formula & space group & case & functional & computed band gap [eV] \\
\hline
L10 TiGa & P4/mmm & -1.2% uniaxial strain along [001] & r²SCAN & 0.0 \\
carbon dioxide (CO2) & I-42d & - & rVV10 & 7.6 \\
TaSiC2 & P63mc & external pressure of 3 GPa & GGA-PBE & 0.0 \\
Cd3SSeTe & Cm & - & LDA & 0.0 \\